Computed values

| formula | space group | system | experiment | theory | result |
|---|---|---|---|---|---|
| monoclinic ZrO2 | P21/c | - | density 5.69 g/cm³ (baddeleyite) | DFT-PBEsol | ρ 5.87 g/cm3 |
| BeB4 (beryllium tetraboride) | Pnnm | non-spin-polarized | - | DFT-PBE | theoretical electronic band gap 0.00 eV |
| Sr2CoRuO6 | Cmc21 | - | - | r2SCAN+U | formation enthalpy -2.11 eV atom⁻¹ |
| Pb (lead) | Fm-3m | - | - | DFT-r2SCAN | formation enthalpy 0.00 eV atom⁻¹ |